Simulation summary

## Hg4MnIn2Te8 (I-4m2)
r2SCAN+rVV10, with faces that a learned potential relaxed and DFT didn't results
formation energy of a 5 nm particle, from slabs that a learned potential relaxed and DFT didn't: -0.218 eV per atom

## NiRhAs6 (C2/m)
r2SCAN results
volume: 18.7 Å³ per atom

## Hf7NbO16 (P1, #1)
r2SCAN results
remark: the magnetic order is undecided
largest atomic moment: 0.47 μB
magnetisation: 0.04 T
lead of parallel spins over the best other order: 0.0 meV per magnetic atom

## Ca4TiN4 (P-1)
r2SCAN results
shear modulus: 48 GPa
Young's modulus: 125 GPa

## Fe5Si2B (I4/mcm)
r2SCAN results
elongation of the equilibrium shape: 1
flatness of the equilibrium shape: 1.2
mean surface energy of the equilibrium shape: 2.03 J/m²
formation energy of a 5 nm particle: -0.056 eV per atom
sphericity of the equilibrium shape: 0.96
share of the equilibrium shape on {001}: 6.6 %

## CdInSbTe (Pmm2, #25)
r2SCAN+rVV10 results
bulk modulus: 43 GPa

## NaNi3O6 (C2/m, #12)
r2SCAN results
volume: 11.5 Å³ per atom

## Y3InN2 (P63/mmc)
r2SCAN results
formation energy: -1.47 eV per atom

## SnTe (R3m, #160)
r2SCAN results
density: 6.22 g/cm³
energy above competing phases: -39 meV/atom
cohesive energy: 3.02 eV/atom
experiment: SnTe (Fm-3m): density = 6.15 g/cm³ (solid at the melting point), cohesive energy = 568 kJ/mol (heats of formation)

## Cr3Si-type V3Ge
r2SCAN results
density: 7.05 g/cm³
energy above competing phases: -71 meV/atom
cohesive energy: 4.86 eV/atom
states at Fermi level: 1.31 per eV per atom

## YHfF7 (P2_1, #4)
r2SCAN results
magnetic moment: 0.00 μB per atom

## La2SbH3 (P-3m1, #164)
r2SCAN results
shear modulus: 36 GPa
Young's modulus: 91 GPa

## Li5GeAs3 (C2/c, #15)
r2SCAN+rVV10 results
bulk modulus: 38 GPa

## CaCoOTe (P63mc), (11-20) surface
r2SCAN+rVV10 results
surface energy: 0.68 J/m²

## MoRe2Se4 (P1, #1)
r2SCAN+rVV10 results
formation energy: -0.54 eV per atom

## Sc2CoSn6 (Cmmm, #65), (041) surface plane, non-spin-polarized
r2SCAN results
work function: 4.09 eV

## Hg7Cd16OsSe16S8 (P1, #1)
r2SCAN results
formation energy: -0.52 eV per atom

## Bi2In2Se5 (P3m1, #156)
r2SCAN+rVV10 results
bulk modulus: 31 GPa

## PbNb6Te8 (P-3)
r2SCAN+rVV10 results
volume: 24.2 Å³ per atom

## MgZn2O3 (Cmc2_1, #36)
the study of doping limits (r2SCAN, against HSE06's band edges) results
n-type doping limit below the conduction-band bottom: -1.27 eV
p-type doping limit above the valence-band top: 0.14 eV

## NbGeAs (P4/nmm, #129)
r2SCAN, for its lowest face results
surface energy: 0.98 J/m²
work function: 5.21 eV

## Ga16Al16BiAs31 (Fmm2, #42), (110) surface plane
r2SCAN results
remark: perhaps lowered by a distortion
surface energy: 1.25 J/m²

## Rb2PbO3 (Cmc2_1, #36), (110) surface plane
r2SCAN+rVV10 results
semilocal electron affinity: 1.55 eV
semilocal ionisation energy: 3.46 eV

## Ca2Ge (Fm-3m)
r2SCAN results
density: 2.75 g/cm³
energy above competing phases: -75 meV/atom
cohesive energy: 3.41 eV/atom

## Pr6Zn5 (I4/mmm, #139)
r2SCAN results
remark: 4f levels left out
theoretical band gap: 0.00 eV

## triclinic CuWO4 (P-1, #2), neutral O-site vacancy, O-rich conditions
r2SCAN results
formation energy: 3.06 eV

## Sr3Ga2O6 (R-3c, #167), (01-12) surface plane
r2SCAN results
remark: may be polar
surface energy: 1.24 J/m²

## Ag2CdSiSeS3 (Pmn21)
HSE06 results
theoretical band gap: 1.90 eV

## Nb3Be3B (Imm2)
r2SCAN results
magnetic moment: 0.00 μB per atom

## Ti3Ni4Sb4 (I-42m, #121)
r2SCAN results
density: 7.16 g/cm³
energy above competing phases: -127 meV/atom
cohesive energy: 4.52 eV/atom

## ScRhSi2 (Pnma, #62), (101) surface plane
r2SCAN results
surface energy: 1.74 J/m²

## Cd2Ge2AsP3 (C2, #5), gap: HSE06, wavelength: 589, thickness: 500
r2SCAN results
theoretical Kane energy of the transition across the least direct gap: 4.42 eV